1. orthorhombic ordered NiSe0.75S0.25 in Pmn21: DFT-r2SCAN mean Ni Bader volume 12.2 Å³, mean Se Bader volume 21.4 Å³, mean S Bader volume 18.2 Å³
2. orthorhombic Ru2 Sn3 in Pcca: DFT-r2SCAN average Bader charge of Ru -0.64 e, average Bader charge of Sn 0.42 e